cubic H [Pa-3, No. 205], at p = 3 GPa by HSE06+D3 => calculated minimum direct band gap 11.33 eV; vs experiment: H2 (solid, P63/mmc) at ambient pressure: optical gap 11.1 eV (solid hydrogen, absorption edge, approximate)
cubic Co₄RhTa [F-43m, No. 216] by PBEsol+SOC => calculated VBM–CBM gap 0.00 eV
MgGeSbAsO8 [Cm] by r²SCAN+rVV10 => average volume per atom 11.6 A^3/atom
rhombohedral MgSc₂O₄ [R3m, No. 160] by PBEsol => electron effective mass m* 0.81 m0
rhombohedral Bi₂Al₅As₂Sb [R3m, No. 160] by rSCAN (remark: doubtful: it includes the strain energy of another functional's geometry) => E_form -0.24 eV/atom
monoclinic NiV₅ [P2/m, No. 10] by MEAM (force field) => lowest optical-branch frequency at the BZ center (negative for an imaginary mode) 121.3 1/cm
tetragonal ordered In₀.₄Al₀.₆P₀.₂As₀.₈ [I-4m2, No. 119], at p = 4 GPa by PBEsol (remark: doubtful) => ⟨ε_∞⟩ 10.45, polarization-averaged long-wavelength refractive index 3.232
cubic Au₅Sc [F-43m, No. 216] by HSE06 (remark: without LO-TO splitting) => highest phonon wavenumber at q = 0 (without LO–TO splitting) 244 1/cm
monoclinic ordered In₀.₂₅Ga₀.₂₅Al₀.₅P₀.₅Sb₀.₅ [P2, No. 3] by r2SCAN => E_form -0.34 eV/atom
tetragonal OsLaGe₃ [I4mm, No. 107] by r2SCAN => E_form -0.58 eV/atom
cubic Ge₃P₄ [Fd-3m, No. 227] by PET-OMat-S (machine-learned potential) => average volume per atom 19.8 A^3/atom
YCu2Si [P63/mmc] by HSE06 => E_form -0.47 eV/atom